| crystal | space group | system | functional | remark | ΔE_sub [eV] |
|---|---|---|---|---|---|
| HfZr2TaS8 | C2/m | P-on-S substitution (site 3 of 4), 1 in 16 | HSE06+D3(BJ) | - | 2.7 |
| anorpiment (diarsenic trisulfide) | - | Sb-on-As substitution (site 1 of 4), 1 in 16 | r²SCAN+D3(BJ)-ATM+SOC | doubtful: the cell isn't fully relaxed | -0.3 |
| Ta2VRh | P42/mmc | W-on-Ta substitution, 1 in 16 | r2SCAN | - | 0.5 |
| Be2Zn3SSe4 | I-4m2 | As-on-S substitution, 1 in 5 | PBEsol | - | 2.6 |
| chalcopyrite magnesium silicon diphosphide | - | Ag-on-Mg substitution, 1 in 10 | PET-OMat-S (machine-learned potential) | - | 1.5 |
| Sc2MnRh5B2 | P4/mbm | Cr-on-Mn substitution, 1 in 4 | PBEsol | not the ground state | 0.6 |
| Sn3PtS7Se | Cm | N-on-S substitution (site 4 of 5), 1 in 14 | HSE06 | doubtful: it includes the strain energy of another functional's geometry | 3.0 |
| In2GaAl3As6 | P1 | Ge-on-Ga substitution, 1 in 4 | BEEF-vdW | doubtful: it includes the strain energy of another functional's geometry | 1.2 |
| La4P3Sb | Pmmm | Ge-on-P substitution (site 2 of 2), 1 in 12 | WC | doubtful: it includes the strain energy of another functional's geometry | 1.9 |
| Cd2GeSiP4 | I-4 | Bi-on-Cd substitution (site 2 of 2), 1 in 10 | PET-OMat-S (machine-learned potential) | - | 1.8 |
| SrSc2Te4 | P21/m | Ag substituting for Sr, 1 in 4 | PET-MAD-S 1.6 (machine-learned potential) | - | 4.4 |
| Cs2PdS2 | Immm | P-on-S substitution, 1 in 14 | PBEsol | - | 1.6 |
| stannite Cu2HgGeS4 | I-42m | B-on-Hg substitution, 1 in 4 | PBEsol | - | 1.0 |
| Cs2PbTe2 | C2/c | I-on-Te substitution, 1 in 12 | AM05 | doubtful: it includes the strain energy of another functional's geometry | -0.5 |
| ZrNb3CN3 | P3m1 | O-on-N substitution (site 1 of 3), 1 in 12 | PBEsol | - | -1.2 |
| Nb2AuC | P63/mmc | B-on-C substitution, 1 in 8 | PBEsol | - | 0.5 |